Computed values

HSE06 predicts that a defect pair of Si at the Hf position and Ca at the Hf position (Si_Hf–Ca_Hf) in m-hafnia (most favourable atomic arrangement for each defect charge) (remark: not checked against measurements) has a lowest principal value of the elastic dipole (positive if it expands the crystal) (charge -2, Fermi level at the valence band top) of -5.9 eV, a middle principal value of the elastic dipole (positive if it expands the crystal) (charge -2, Fermi level at the valence band top) of 11.4 eV and a highest principal value of the elastic dipole (positive if it expands the crystal) (charge -2, Fermi level at the valence band top) of 20.4 eV.